{"compound": "rhombohedral Al₂Mg₆Sr", "space_group": "R-3m", "system": "(0001)-oriented surface", "method": "r²SCAN+rVV10", "work function [eV]": 4.03}
{"compound": "tetragonal IrZn₄", "space_group": "I4/m", "system": "(121)-oriented surface", "method": "DFT (PBEsol)", "work function [eV]": 4.68}
{"compound": "tetragonal Hg₃Mg₄Sn", "space_group": "P4/mmm", "system": "(112)-oriented surface", "method": "r2SCAN meta-GGA", "work function [eV]": 3.95}
{"compound": "NiAs-type aluminium arsenide", "system": "(11-22)-oriented surface", "method": "r²SCAN+rVV10", "work function [eV]": 5.09}